Calculated properties

Task: estimate the PBEsol on HSE06 bands with spin–orbit coupling result for TiSi2C3 [P3m1, no. 156].
Answer: μe along the stress axis at room temperature 1.516 cm²/(V s), p-type carrier mobility at room temperature (orientational average) 97.02 cm²/(V s), hole mobility within the (001) plane at room temperature 126.8 cm²/(V s), hole mobility along the c axis at room temperature 37.37 cm²/(V s), hole mobility along the stress direction at room temperature 37.37 cm²/(V s) and average μh normal to the stress axis at room temperature 126.8 cm²/(V s)